Computed values

C_O in α-quartz SiO2 (charge -1, spin 1/2, about C1 symmetry, nucleus: O with 2 Si at 1.61 to 1.66 Å, 2.77 Å from the atom with the most spin) was studied in r2SCAN on HSE06 geometries (remark: in a test radical the isotropic part was over 25% off the all-electron value), where its isotropic ¹⁷O hyperfine coupling a equals -3.39 MHz and its axial ¹⁷O hyperfine coupling b (A∥ = a + 2b) equals -3.17 MHz.